First-principles data

AuAl2 (space group Fm-3m), La(Al) defect by r2SCAN meta-GGA (remark: not checked against measurements) => dissolution energy of La with elemental bulk La and Al as reference states 1.81 eV
TiN (space group Fm-3m), Cd(N) defect, chemical potentials bounded by the elemental phases or spontaneous vacancy formation, competing compounds not considered by optB86b-vdW on r2SCAN geometries (remark: not checked against measurements) => solution energy of Cd under Ti-rich conditions, relative to bulk Cd 7.11 eV, solution energy of Cd under N-rich conditions, relative to bulk Cd 9.63 eV